bare Ru(0001) surface, O atom (bonded to C, and to Ru of the surface; one of 4 alike) of intact adsorbed dicobalt hexacarbonyl tert-butylacetylene, θ = 0.63 nm⁻² / r2SCAN on r2SCAN+rVV10 geometries (remark: partly dissociated, with a bond stretched by over 18%) / Bader charge on O in the ground state: -1.10 e / Bader charge of O with the core hole (hole charge included): -0.74 e / number of electrons gained by the adsorbate on core-hole formation from Bader analysis, which overestimates the charge transfer: 0.88 / range of initial-state O 1s core-level shifts among like atoms (max − min): 0.14 eV